Ba3Fe8Ge2As6 (Amm2) | DFT-PBE | energy of formation -0.4 eV per atom
Co5Zn (P-3m1) | DFT-r2SCAN | net moment 1.5 μB per atom
La3Cu3Sb4 (I-43d) | PET-MAD, quasi-harmonic to first order (on a structure that the potential relaxed and DFT didn't) | mean linear thermal expansion at 300 K by a learned potential 14.5 10⁻⁶/K | mean linear thermal expansion from 300 to 1000 K by a learned potential 14.8 10⁻⁶/K | mean Grüneisen parameter at 300 K by a learned potential 1.68 | thermal expansion along a at 300 K by a learned potential 14.5 10⁻⁶/K | thermal expansion along b at 300 K by a learned potential 14.5 10⁻⁶/K | thermal expansion along c at 300 K by a learned potential 14.5 10⁻⁶/K
Zr2CoAuSn2 (I-42d) | DFT-r2SCAN | density 9.03 g/cm³ | cohesive energy 4.96 eV/atom
KNbVF6 (Pmmm) | r²SCAN+U+rVV10 | largest atomic moment 2.25 μB | magnetisation 0.00 T | lead of parallel spins over the best other order -29 meV per magnetic atom
Li5Mn3F12 (P1) | r²SCAN+U | energy of formation -3.0 eV per atom
Cs2TlLuF6 (Fm-3m) | DFT-r2SCAN | volume 22 Å³ per atom
CO2 (Cmce) | r²SCAN+rVV10 | energy of formation -1.4 eV per atom
CaLa4ON4 (Imm2) | DFT-HSE06 | net moment 0.0 μB per atom
K2PtTe2 (Immm) | DFT-r2SCAN | net moment 0.0 μB per atom
Th4Ni3Ir (Pmc2_1) | DFT-r2SCAN | density 12.16 g/cm³ | energy above competing phases 11 meV/atom | cohesive energy 6.17 eV/atom | states at Fermi level 0.78 per eV per atom
BaLaCuSe3 (Cmcm) | DFT-r2SCAN | energy of formation -1.9 eV per atom